LAK on r²SCAN geometries run on a-InGaZnO₄ obtained at a quenching rate of 270 K ps⁻¹, O atom (bonded to 1 Ga and 2 Zn; 3.49 Å from the defect) at an O vacancy (charge 0; the missing O was bonded to 1 In, 1 Ga and 2 Zn; nearest metals In at 1.6 Å, Zn at 1.8 Å, Ga at 2.3 Å, Zn at 2.8 Å and Ga at 3.4 Å) (remark: such values missed their lab check; a learned potential made the glass) finished: quadrupole coupling C_Q of ¹⁷O = 3.86 MHz